Calculated properties

| crystal | case | theory | remark | log10 of the reaction probability per collision from the gas (300 °C, if the layer doesn't block it) |
|---|---|---|---|---|
| reaction Rh(EtCp)(chd)* → Rh(EtCp)* + chd* on Rh(111) precovered with 7.6 O per nm² | 1.57 nm² cell, chd: 1,3-cyclohexadiene | harmonic transition-state theory on r²SCAN+rVV10//rev-vdW-DF2 | the same calculation in rev-vdW-DF2 missed its lab check on clean surfaces' barriers; the layer has a lower arrangement that the search missed; counts from the reactant's rearranged layer; the top may be too high, as its layer is in a higher form than the reactant's; the search may have missed a lower arrangement of the layer; any barrier to entering the layer is left out; DFT didn't follow the whole path; the slab's lower magnetic state isn't used; may be too fast, as any rise to the separated fragments isn't counted | -0.4 |
| splitting of surface-bound CH3OH into surface-bound CH3O and H on the ruthenium (0001) surface already carrying 1.9 cyclopentadienyl ligands per square nanometer | periodic surface cell of 1.59 square nanometres | harmonic transition-state theory on r²SCAN+rVV10//rev-vdW-DF2 | the same calculation in rev-vdW-DF2 missed its lab check on clean surfaces' barriers; any barrier to entering the layer is left out | -0.5 |
| decomposition of CH3CH2OH* to CH3CHOH* + H* on the (110) surface of molybdenum precovered with ethylbenzene at 1.7 molecules per square nanometer | 1.75 nm² cell, PhEt: ethylbenzene | harmonic transition-state theory on r²SCAN+rVV10//rev-vdW-DF2 | the same calculation in rev-vdW-DF2 missed its lab check on clean surfaces' barriers; the search may have missed a lower arrangement of the layer; any barrier to entering the layer is left out | -1.9 |
| reaction TiCpCl3* → Ti(cyclo[CCHCHCHCH])Cl3* + H* on Al-terminated Al3Ti(110) precovered with 2.9 CH3CH(CH2)CH3 per nm² | periodic surface cell of 1.4 square nanometres | harmonic transition-state theory on optB88-vdW//rev-vdW-DF2 | the same calculation in rev-vdW-DF2 missed its lab check on clean surfaces' barriers; the layer rearranges into a higher form than its reference, and a lower one may exist; the search may have missed a lower arrangement of the layer; any barrier to entering the layer is left out; may be too fast, as any rise to the separated fragments isn't counted | -4.9 |
| (CH3)2NNH2* → CH3N(CH2)NH2* + H* on Ir(111) precovered with 2.9 PF3/nm² | periodic surface cell of 1.03 square nanometres | harmonic transition-state theory on rev-vdW-DF2 | this method missed its lab check on clean surfaces' barriers; any barrier to entering the layer is left out; may be too fast, as any rise to the separated fragments isn't counted | 0.0 |